Calculated properties

Pd2Au3 [Cmcm], spin-orbit: if heavy
functional: Ziman's formula (on r²SCAN's electron-phonon coupling, with PBEsol's spin-orbit correction)
relative increase in electron-phonon resistivity with temperature at 300 K in r²SCAN (spin-orbit correction included, if any): 0.349 % per K

orthorhombic ScZrSb2 [Pmma], spin-orbit: if heavy
functional: Ziman's formula (on r²SCAN's electron-phonon coupling, with PBEsol's spin-orbit correction)
relative increase in electron-phonon resistivity with temperature at 300 K in r²SCAN (spin-orbit correction included, if any): 0.362 % per K

Zr3C2Te [P63/mmc], spin-orbit: if heavy
functional: Ziman's formula (on r²SCAN's electron-phonon coupling, with PBEsol's spin-orbit correction)
relative increase in electron-phonon resistivity with temperature at 300 K in r²SCAN (spin-orbit correction included, if any): 0.432 % per K

tetragonal WSi2 [I4/mmm], spin-orbit: if heavy
functional: Ziman's formula (on r²SCAN's electron-phonon coupling, with PBEsol's spin-orbit correction)
relative increase in electron-phonon resistivity with temperature at 300 K in r²SCAN (spin-orbit correction included, if any): 0.415 % per K

rhombohedral CsAu2Zn [R-3m], spin-orbit: if heavy
functional: Ziman's formula (on r²SCAN's electron-phonon coupling, with PBEsol's spin-orbit correction)
relative increase in electron-phonon resistivity with temperature at 300 K in r²SCAN (spin-orbit correction included, if any): 0.339 % per K

tetragonal TaVN [P4/nmm], spin-orbit: if heavy
functional: Ziman's formula (on r²SCAN's electron-phonon coupling, with PBEsol's spin-orbit correction)
relative increase in electron-phonon resistivity with temperature at 300 K in r²SCAN (spin-orbit correction included, if any): 0.419 % per K

orthorhombic TaMo [Imma]
functional: Ziman's formula (on r²SCAN's electron-phonon coupling, with PBEsol's spin-orbit correction)
relative increase in electron-phonon resistivity with temperature at 300 K in r²SCAN (spin-orbit correction included, if any): 0.369 % per K

Sc2SbAs [R-3m], spin-orbit: if heavy
functional: Ziman's formula (on r²SCAN's electron-phonon coupling, with PBEsol's spin-orbit correction)
relative increase in electron-phonon resistivity with temperature at 300 K in r²SCAN (spin-orbit correction included, if any): 0.379 % per K

CsAu3In6 [R-3m], spin-orbit: if heavy
functional: Ziman's formula (on r²SCAN's electron-phonon coupling, with PBEsol's spin-orbit correction)
relative increase in electron-phonon resistivity with temperature at 300 K in r²SCAN (spin-orbit correction included, if any): 0.342 % per K

orthorhombic LuYPd4Ag4 [Amm2], spin-orbit: if heavy
functional: Ziman's formula (on r²SCAN's electron-phonon coupling, with PBEsol's spin-orbit correction)
relative increase in electron-phonon resistivity with temperature at 300 K in r²SCAN (spin-orbit correction included, if any): 0.350 % per K

rhombohedral Sc2SnTe [R-3m], spin-orbit: if heavy
functional: Ziman's formula (on r²SCAN's electron-phonon coupling, with PBEsol's spin-orbit correction)
relative increase in electron-phonon resistivity with temperature at 300 K in r²SCAN (spin-orbit correction included, if any): 0.368 % per K

hexagonal Co9SnGe8 [P-6m2], spin-orbit: if heavy
functional: Ziman's formula (on r²SCAN's electron-phonon coupling, with PBEsol's spin-orbit correction)
relative increase in electron-phonon resistivity with temperature at 300 K in r²SCAN (spin-orbit correction included, if any): 0.367 % per K

hexagonal CaHf3B8 [P6/mmm], spin-orbit: if heavy
functional: Ziman's formula (on r²SCAN's electron-phonon coupling, with PBEsol's spin-orbit correction)
relative increase in electron-phonon resistivity with temperature at 300 K in r²SCAN (spin-orbit correction included, if any): 0.529 % per K

rhombohedral PbSc3Te6 [R-3], spin-orbit: if heavy
functional: Ziman's formula (on r²SCAN's electron-phonon coupling, with PBEsol's spin-orbit correction)
relative increase in electron-phonon resistivity with temperature at 300 K in r²SCAN (spin-orbit correction included, if any): 0.352 % per K

rhombohedral W2Mo2P3Te2 [R3m], spin-orbit: if heavy
functional: Ziman's formula (on r²SCAN's electron-phonon coupling, with PBEsol's spin-orbit correction)
relative increase in electron-phonon resistivity with temperature at 300 K in r²SCAN (spin-orbit correction included, if any): 0.392 % per K

RbAuZn [P-3m1], spin-orbit: if heavy
functional: Ziman's formula (on r²SCAN's electron-phonon coupling, with PBEsol's spin-orbit correction)
relative increase in electron-phonon resistivity with temperature at 300 K in r²SCAN (spin-orbit correction included, if any): 0.341 % per K